{"compound": "ZnIr2Sn2 (11-20)", "space_group": "P-3m1, #164", "system": "8.7 Å thick", "method": "PBEsol", "calculated band gap [eV]": 0.00}
{"compound": "Sc2Ge", "space_group": "P4/nmm", "system": "(001) surface, 14.8 Å film", "method": "LDA", "calculated band gap [eV]": 0.00}
{"compound": "RbMgAgTe2", "space_group": "I-4m2", "system": "(100) surface, 6.7 Å film", "method": "HISS+SOC", "calculated band gap [eV]": 1.36}
{"compound": "Sc4N2Se3 (010)", "space_group": "C2/m, #12", "system": "3.7 Å thick", "method": "HSE06", "calculated band gap [eV]": 3.54}
{"compound": "BaNi2Ga2 (100)", "space_group": "I4/mmm, #139", "system": "8.3 Å thick", "method": "HSEsol", "calculated band gap [eV]": 0.00}
{"compound": "La2Ir6Zn", "space_group": "P-3m1", "method": "HSE06", "calculated band gap [eV]": 0.00}
{"compound": "TiMn2O6", "space_group": "P-31m, #162", "method": "HSE06", "remark": "not the ground state", "calculated band gap [eV]": 2.62}
{"compound": "scheelite LuNbO4 (001)", "space_group": "I41/a, #88", "system": "5.4 Å thick", "method": "HSE06", "calculated band gap [eV]": 5.93}
{"compound": "NbWMo2 (100)", "space_group": "Immm, #71", "system": "9.5 Å thick", "method": "optB86b-vdW", "calculated band gap [eV]": 0.00}
{"compound": "Ta4Rh", "system": "(110) film, about 10 Å thick ({310} on the underlying cubic axes), with V for the outermost Ta", "method": "PBEsol", "calculated band gap [eV]": 0.00}
{"compound": "Hf4ZrSSe9", "space_group": "Cm, #8", "method": "r2SCAN+D3(BJ)", "calculated band gap [eV]": 0.76}
{"compound": "ordered In2S1.5Se1.5 (100)", "space_group": "C2, #5", "system": "4.9 Å thick", "method": "HSEsol", "calculated band gap [eV]": 1.43}
{"compound": "FeAsSe", "space_group": "P21/c", "method": "r2SCAN+rVV10", "calculated band gap [eV]": 0.56, "measured": "band gap 0.6 eV (arsenopyrite type, ceramic, thermal gap, from data at 600-900 K, resistivity versus temperature)"}
{"compound": "SrZrSe3 (010)", "space_group": "Pnma, #62", "system": "7.9 Å thick", "method": "vdW-DF-cx", "calculated band gap [eV]": 1.42}
{"compound": "HfSTe", "space_group": "P2/m, #10", "system": "two-dimensional crystal, layer number N = 1", "method": "r2SCAN+rVV10", "calculated band gap [eV]": 0.00}
{"compound": "Hf2WGa3", "space_group": "R-3m, #166", "method": "HISS", "calculated band gap [eV]": 0.00}
{"compound": "CaTlSCl", "space_group": "R3m, #160", "method": "LDA", "calculated band gap [eV]": 2.38}
{"compound": "La2Ga2Te2SeS", "space_group": "Pm, #6", "method": "MS2", "calculated band gap [eV]": 1.54}
{"compound": "Mg2CdSe3", "space_group": "Cc, #9", "method": "r2SCAN", "calculated band gap [eV]": 2.46}
{"compound": "TmFe2Si2", "space_group": "I4/mmm, #139", "method": "PBEsol+SOC", "calculated band gap [eV]": 0.00}
{"compound": "TaSe2H", "space_group": "Cm", "method": "rVV10", "calculated band gap [eV]": 1.55}
{"compound": "Cu3Zn", "space_group": "P63/mmc, #194", "method": "BEEF-vdW", "calculated band gap [eV]": 0.00}
{"compound": "Ge6SiC", "space_group": "Cm", "system": "(010) surface, 5.6 Å film", "method": "HISS", "calculated band gap [eV]": 0.00}
{"compound": "Bi2Sb2STe5", "space_group": "Cm, #8", "system": "two-dimensional crystal, layer number N = 1", "method": "r2SCAN+D3(BJ)", "calculated band gap [eV]": 0.88}
{"compound": "Sr2Pb2S2TeSe", "space_group": "Pm", "method": "PBEsol", "calculated band gap [eV]": 1.51}
{"compound": "TaGeSb", "space_group": "P4/nmm", "system": "(100) surface, 5.6 Å film", "method": "HSE06", "calculated band gap [eV]": 0.00}
{"compound": "MnAuGa2", "space_group": "Pmma", "method": "HSE06", "calculated band gap [eV]": 0.00}
{"compound": "HfZrPd2Ge4", "space_group": "P4mm, #99", "method": "HSE06", "calculated band gap [eV]": 0.00}
{"compound": "Nb5Al (010)", "space_group": "Cmmm, #65", "system": "20.4 Å thick", "method": "HSE06", "calculated band gap [eV]": 0.00}
{"compound": "MgAuZn2", "space_group": "I-4m2, #119", "method": "rev-vdW-DF2", "calculated band gap [eV]": 0.00}
{"compound": "Au6Ag5Sn (010)", "space_group": "C2/m, #12", "system": "4.4 Å thick", "method": "r2SCAN", "calculated band gap [eV]": 0.00}
{"compound": "La3CoGa3Sn2 (10-10)", "space_group": "P-62m, #189", "system": "19.2 Å thick", "method": "PBEsol", "calculated band gap [eV]": 0.00}